GeSi7C7Sn in P3m1 by GFN1-xTB (tight binding) → volume 12.6 Å³/atom
Hf8C5 in R-3m, on the lattice of Ti8C5 by DFT-LDA → density of states within about 0.4 eV of the Fermi level 0.374 states/eV per atom